Calculated properties

non-crystalline Hf$_{0.51}$Al$_{0.34}$Si$_{0.15}$O$_{1.83}$ by r2SCAN with HSE06's shift (remark: a learned potential made the glass) → calculated optical band gap (Tauc) 5.80 eV, refractive index at 633 nm 1.887
amorphous Zn46Sn23Al17W14 oxide by r2SCAN with HSE06's shift (remark: a learned potential made the glass) → calculated optical band gap (Tauc) 3.61 eV, refractive index at 633 nm 1.974
amorphous Hf61Nb34Si5 oxide by DFT-r2SCAN (remark: a learned potential made the glass) → DC dielectric constant 17.4
non-crystalline SiAlYO$_{x}$N$_{y}$ (Si:Al:Y = 50:32:18, O:N = 53:47) by r2SCAN with HSE06's shift (remark: a learned potential made the glass) → calculated optical band gap (Tauc) 4.72 eV, refractive index at 633 nm 1.892